Computed values

bare C54-TiSi2(001) surface relative to amorphous SiO2 (OH density 4.1 nm⁻²), initial uptake of HfCl4 after the inhibitor 3-hexyne (100 Pa; a layer with a one-molecule gap in each cell wherever it stays), gas-phase precursor at a pressure of 10 Pa
functional: transition-state theory on r²SCAN+rVV10 (no better than guessing on published processes)
remark: this method missed its lab check on sticking probabilities; first steps on ideal surfaces, not a film's selectivity; one patch of a glass that a learned potential made; the slab has a lower form; this approach missed its lab check on selectivity; uptake on TiSi2(001) may be too high
log₁₀ of the uptake-rate ratio of TiSi2(001) to SiO2 at 150 °C: 0.0
log₁₀ of the uptake-rate ratio of TiSi2(001) to SiO2 at 250 °C: 0.0
log₁₀ of the uptake-rate ratio of TiSi2(001) to SiO2 at 350 °C: 0.0